At the DFT-HSE06 level, a Si vacancy near the interface of SiO2 on 4H-SiC(11-20) (3.8 Å into the 4H-SiC from interface 2, at a site bonded to 4 C) (remark: one site in one model; a metastable level; the defect moves or rebonds away from this site; this method missed its lab check) shows a +1/-1 trap level above the valence band edge of 4H-SiC of 2.06 eV.